Simulation summary

SiH$_{4}$-adsorbed hydroxylated m-ZrO$_{2}$ ($\bar{1}$11) surface, 4.5 bridging OH groups/nm², 0.75 intact molecules per nm² by HSE06-D3//r²SCAN+rVV10 (remark: not checked against measurements; a bond of the surface opens) → adsorption energy, defined as E(adsorbate/surface) − E(surface) − E(free adsorbate) -1.15 eV
CO$_{2}$ on the Co/Si-terminated (110) surface of CoSi$_{2}$ by RPBE//rev-vdW-DF2 (remark: the same calculation in rev-vdW-DF2 missed its lab check) → energy of adsorption (negative = exothermic) 0.19 eV, energy of formation from H$_{2}$O(g), CH$_{4}$(g) and H$_{2}$(g) 2.21 eV
CO/aminated m-HfO$_{2}$(001) (3.8 μ-NH$_{2}$ and 3.8 μ-OH per nm²), 0.95 intact molecules per nm² by HSE06-D3//r²SCAN+rVV10 (remark: not checked against measurements; the surface is metastable, as it has a lower form) → adsorption energy, defined as E(adsorbate/surface) − E(surface) − E(free adsorbate) -0.39 eV
SiHCl$_{3}$ on the TiN(111) surface passivated by 1 ML of oxygen in the next nitrogen lattice sites, a third of it O-H groups and the rest bare O, 1.08 intact molecules per nm² by rev-vdW-DF2 (remark: not checked against measurements; an idealized termination) → adsorption energy, defined as E(adsorbate/surface) − E(surface) − E(free adsorbate) -0.44 eV
MeNH2 adsorbed on fluorinated α-Al2O3(0001), with 15.3 bridging F per nm², 0.73 intact molecules per nm² by RPA@PBEsol//r²SCAN+rVV10 (remark: not checked against measurements) → adsorption energy, defined as E(adsorbate/surface) − E(surface) − E(free adsorbate) -0.17 eV
MeCHO adsorbed on amorphous SiO2 with 4.1 OH per nm², coverage 0.69 per nm², intact by r²SCAN+rVV10 (remark: this method missed its lab check; one small patch, and a learned potential made the glass; the surface is metastable, as it has a lower form; at best metastable, as a reacted form is lower in r2SCAN+rVV10) → adsorption energy, defined as E(adsorbate/surface) − E(surface) − E(free adsorbate) -0.98 eV
BF$_{3}$/W(110) adsorption system by optB88-vdW//rev-vdW-DF2 (remark: the same calculation in rev-vdW-DF2 missed its lab check) → energy of adsorption (negative = exothermic) -0.63 eV, energy of formation from HF(g), BH$_{3}$(g) and H$_{2}$(g) -4.86 eV
acetylacetone (enol) adsorbed on bare β-Si3N4(0001), coverage 0.67 per nm², intact by RPA+rSE@PBEsol//r²SCAN+rVV10 (remark: not checked against measurements; the surface is metastable, as it has a lower form; at best metastable, as a reacted form is lower in r2SCAN+rVV10) → adsorption energy, defined as E(adsorbate/surface) − E(surface) − E(free adsorbate) -3.77 eV
CHF3 adsorbed on Si(100)-(2×1), with one NH2 and one H on each dimer, and every NH2 on the same side of the row, coverage 0.85 per nm², intact by ωB97M-V//r²SCAN+rVV10 (remark: not checked against measurements) → adsorption energy, defined as E(adsorbate/surface) − E(surface) − E(free adsorbate) -0.28 eV
AlMe2Cl adsorbed on Si0.5Ge0.5(100), with OH on each dimer's Si and H on its Ge, on alternate sides of the row, 0.82 intact molecules per nm² by r²SCAN+rVV10 (remark: not checked against measurements; one random arrangement of the alloy; counts from the monomer, though the vapour can be largely dimers) → adsorption energy, defined as E(adsorbate/surface) − E(surface) − E(free adsorbate) -1.60 eV
NH$_{3}$ on a fluorinated bixbyite Y$_{2}$O$_{3}$(111) slab with 3.1 F in bridging sites per nm², 0.52 intact molecules per nm² by RPBE-D3//r²SCAN+rVV10 (remark: not checked against measurements) → adsorption energy, defined as E(adsorbate/surface) − E(surface) − E(free adsorbate) -0.96 eV
NbH3Cp2 adsorbed on Si-terminated NbSi2(10-12) by optB88-vdW//rev-vdW-DF2 (remark: the same calculation in rev-vdW-DF2 missed its lab check) → energy of adsorption (negative = exothermic) -1.54 eV, formation energy E$_{f}$ with respect to solid niobium and gaseous CH$_{4}$ and H$_{2}$ 9.23 eV
hexafluorobutadiene adsorbed on hydroxylated anatase TiO2(001), with 4.7 terminal OH per nm², 0.78 intact molecules per nm² by ωB97M-V//r²SCAN+rVV10 (remark: not checked against measurements; the real surface's reconstruction is left out) → adsorption energy, defined as E(adsorbate/surface) − E(surface) − E(free adsorbate) -0.58 eV
SiHCl3 adsorbed on Ge(100)-(2×1), with one Cl on each dimer atom, coverage 0.78 per nm², intact by r²SCAN+rVV10 (remark: not checked against measurements) → adsorption energy, defined as E(adsorbate/surface) − E(surface) − E(free adsorbate) -0.27 eV
EtNH2 adsorbed on Ru(0001), with a quarter layer of O in hcp hollows (2×2), 0.99 intact molecules per nm² by rev-vdW-DF2 (remark: not checked against measurements) → adsorption energy, defined as E(adsorbate/surface) − E(surface) − E(free adsorbate) -1.67 eV
SiO adsorbed on Ni-terminated δ-Ni2Si(100) (axes b < a < c) by RPBE//rev-vdW-DF2 (remark: the same calculation in rev-vdW-DF2 missed its lab check) → energy of adsorption (negative = exothermic) -1.83 eV, energy of formation from H$_{2}$O(g), SiH$_{4}$(g) and H$_{2}$(g) -0.47 eV
H$_{2}$O on C(111):H (diamond, one H per topmost C), 1.14 intact molecules per nm² by RPA+rSE@PBEsol//r²SCAN+rVV10 (remark: not checked against measurements) → adsorption energy, defined as E(adsorbate/surface) − E(surface) − E(free adsorbate) -0.11 eV
CH$_{3}$OH(ads) on F-precovered Ir(111) with an F areal density of 11.6 × 10^14 cm⁻², surface cell area 1.03 nm² by optB88-vdW//rev-vdW-DF2 (remark: the same calculation in rev-vdW-DF2 missed its lab check on clean surfaces) → energy of adsorption (negative = exothermic) -2.01 eV, E$_{ads}$ − E$_{ads}$(clean surface), positive if weaker -1.28 eV
ClF$_{3}$ on the rutile SnO$_{2}$(110) facet, hydroxylated with 4.7 terminal and 4.7 bridging OH per nm², 0.78 intact molecules per nm² by RPBE-D3//r²SCAN+rVV10 (remark: not checked against measurements; depends on the slab's thickness; a bond of the surface opens) → adsorption energy, defined as E(adsorbate/surface) − E(surface) − E(free adsorbate) -0.72 eV
MoO2Cl2 adsorbed on Mo(110) precovered with 7.1 CH3 per nm², 1.12 nm² cell by rev-vdW-DF2 (remark: this method missed its lab check on clean surfaces) → energy of adsorption (negative = exothermic) -2.80 eV
Al(C$_{2}$H$_{5}$)$_{2}$Cl adsorbed on the Al-terminated θ-CuAl$_{2}$(001) surface by RPBE//rev-vdW-DF2 (remark: the same calculation in rev-vdW-DF2 missed its lab check) → energy of adsorption (negative = exothermic) -0.50 eV, formation energy (reference phases: Al(s), CH$_{4}$(g), HCl(g), H$_{2}$(g)) 1.64 eV
H adatom on a bare NiO(100) slab, adsorbate surface density 0.73 × 10¹⁸ m⁻² by r²SCAN+rVV10 (remark: not checked against measurements; no Hubbard U) → adsorption energy, defined as E(adsorbate/surface) − E(surface) − E(free adsorbate) -1.58 eV, ΔE$_{ads}$ relative to ½ H$_{2}$(g) 0.75 eV
AlClI$_{2}$ adsorbate on Al$_{3}$Ti(110), Al-terminated by RPBE//rev-vdW-DF2 (remark: the same calculation in rev-vdW-DF2 missed its lab check; some starts fell apart, so it may be short-lived) → energy of adsorption (negative = exothermic) -1.32 eV, formation energy (reference phases: Al(s), HCl(g), HI(g), H$_{2}$(g)) -4.06 eV
Ni(acac)2 adsorbed on Ni/Si-terminated NiSi(111), acac: acetylacetonate by r²SCAN+rVV10//rev-vdW-DF2 (remark: the same calculation in rev-vdW-DF2 missed its lab check; an adsorbed state has a lower form, perhaps behind a barrier) → energy of adsorption (negative = exothermic) -2.86 eV, formation energy (reference phases: Ni(s), CH$_{4}$(g), H$_{2}$O(g), H$_{2}$(g)) 9.55 eV